| compound | symmetry | case | functional | result | experiment |
|---|---|---|---|---|---|
| TaZn₃ | P6̄m2 | - | PBEsol | formation energy per atom 0.1 eV/atom | - |
| B1 PbSe | - | - | GAM | B_0 38 GPa | bulk modulus 47.7 GPa (cubic, from single-crystal elastic constants) |
| BiInAs₂ | R3m | - | PBEsol | formation energy per atom 0.0 eV/atom | - |
| Pt₂Rh₂CuAl₃ | Pmmm | superlattice with a 3 + 3 repeat | PBEsol | electronic DOS in a window of about ±0.4 eV centered on the Fermi energy 0.319 states/eV per atom | - |